Simulation summary

Formula	Symmetry	System	Functional	Remark	Result	measured
MgCdZn2TeSe3	Cm	[010], [001] shear strain component = +1.5%	DFT (LDA)	-	E(ε) − E(0) 0.385 meV atom⁻¹; shearing stress (τ) 0.332 GPa	-
CaPdP	P6_3/mmc	-	PET-OMat-S (machine-learned potential)	-	C44 27.26 GPa; νH 0.341; polycrystalline longitudinal elastic wave velocity vl 4.858 km s⁻¹; transverse elastic wave velocity in the polycrystal 2.389 km s⁻¹; θD from elastic constants 292.5 K	-
ZnIn2SiO6	R-3	-	DFT-r2SCAN	doubtful	mh* (harmonic average over directions) 1.482 m0	-
CdZn3Se3Te	Pmm2	under uniaxial strain of +2.4% in the [010] direction	PET-OMat-S (machine-learned potential)	without LO-TO splitting	maximum zone-center phonon frequency (no LO-TO splitting) 207 cm^-1	-
CsLuSSe	R3m	-	DFT-PBEsol	without LO-TO splitting	maximum zone-center phonon frequency (no LO-TO splitting) 244 cm^-1	-
scheelite-type BaWO4	I41/a	at 1.5 GPa	DFT-r2SCAN	-	unit-cell parameter a 5.610 Å; c-axis lattice parameter 12.55 Å; density 6.477 g cm⁻³; mean nearest-neighbour distance 1.938 Å; min. W–1NN distance 1.782 Å; longest W bond length in the first coordination shell 1.782 Å	BaWO4 (scheelite, I41/a) at ambient pressure: a = 5.612, c = 12.706 Å; BaWO4 (tetragonal, I41/a) at ambient pressure: density 6.35 g/cm³
CsNaMg2As2	P4mm	-	PET-OMat-S (machine-learned potential)	-	minimum optical phonon frequency ω_min at the Γ point (imaginary modes negative) 53.15 cm^-1	-
Cs2Sb2STe3	P1	-	DFT-PBEsol	-	calculated bandgap energy 1.1 eV	-